Calculations on Mg₂Mn₂S₃Te (R3m) (on the lattice of Mg2Hg2S3Te) with PBEsol yield a maximum local spin moment of 4.379 μB.